compound & symmetry & case & functional & remark & net magnetic moment μ [Bohr magnetons per atom] \\
\hline
GdAg$_{2}$In & Pm$\bar{3}$m & - & HISS & - & 1.92 \\
LiCrS$_{2}$ & P$\bar{3}$m1 & - & TASK & not the ground state & 0.75 \\
BaVO$_{3}$ & Pm$\bar{3}$m & - & revTPSS & - & 0.18 \\
BaRhTeO$_{6}$ & P312 & - & optPBE-vdW & - & 0.11 \\
KNp2Te6 & Immm & +2% biaxial strain in the (001) plane & HSE06 & doubtful: the k-points may have missed a band edge, or a crossing of bands & 0.78 \\
CoRu$_{2}$Pd$_{3}$ & R32 & - & r2SCAN & - & 0.49 \\
CmPd3 & Pm-3m & - & HSE12s & - & 0.00 \\
UPtPb & P-62m & - & LDA (VWN) & - & 0.89 \\
Fe$_{3}$Co$_{2}$PtNi$_{6}$ & Pm & - & PBEsol & - & 1.25 \\
Mo2Mn & I4/mmm & on the lattice of Nb2Mn & LDA (VWN) & - & 0.61 \\
CeAs$_{5}$ & P2$_{1}$/m & - & PBEsol+D4 & - & 0.07 \\
V$_{2}$TiReS$_{8}$ & Pmm2 & - & r2SCAN+D3(BJ) & - & 0.10 \\
VPt2S3Se3 & Cm & - & rev-vdW-DF2 & - & 0.10 \\
Hf$_{2}$TiVO$_{8}$ & Pmm2 & at 4.5 GPa & LDA+U & - & 0.08 \\
Tl2NiCl5 & I4mm & - & HSE06 & - & 0.12 \\
Mn5FePt2Ni8 & P-1 & -3% biaxial strain in the (001) plane, other dimensions held & PBEsol & doubtful & 0.78 \\